Calculated properties

[rev-vdW-DF2] S6Sn2V (P-3m1), at 1 GPa: electron spin polarization in an energy window around EF = 81.57 %, largest single-site spin moment (m_max) = 1.155 μ_B
[rSCAN] ReTe4W (P-6m2), at 1 GPa: electron spin polarization in an energy window around EF = 81.68 %, largest single-site spin moment (m_max) = 0.898 μ_B
[GGA-PBEsol] Co3Mn3N2Ni2 (P-4m2) (remark: doubtful): electron spin polarization in an energy window around EF = -19.56 %
[GGA-PBE] N5VW4 (I4/m), at 3 GPa: electron spin polarization in an energy window around EF = 55.35 %
[GGA-PBEsol] SbVSe4, sheet (remark: doubtful): electron spin polarization in an energy window around EF = 35.52 %
[GGA-PBE] KLaRu2O6 (P4/mmm), +1.2% uniaxial strain along [001] (remark: doubtful): electron spin polarization in an energy window around EF = 20.90 %, largest single-site spin moment (m_max) = 0.617 μ_B
[GGA-PBE] Hf3N5V2 (Immm) (remark: doubtful): electron spin polarization in an energy window around EF = 21.08 %, largest single-site spin moment (m_max) = 0.422 μ_B
[GGA-PBEsol] O6RuSr2Ti (P4/mmm), -2.25% biaxial strain in the (001) plane, other dimensions held (remark: doubtful): electron spin polarization in an energy window around EF = 15.98 %, largest single-site spin moment (m_max) = 0.256 μ_B
[LDA] Fe2OSe (I-4m2) (remark: not the ground state; doubtful): electron spin polarization in an energy window around EF = -54.09 %, largest single-site spin moment (m_max) = 2.365 μ_B
[r²SCAN] CaO2RuSe (P4/mmm) (remark: doubtful): electron spin polarization in an energy window around EF = 32.77 %, largest single-site spin moment (m_max) = 0.572 μ_B
[GGA-PBEsol] BaCoSO (Cmcm) (remark: doubtful): electron spin polarization in an energy window around EF = -46.10 %
[LDA] Al4CoFe2Rh (P4/mmm): electron spin polarization in an energy window around EF = -56.14 %, largest single-site spin moment (m_max) = 0.527 μ_B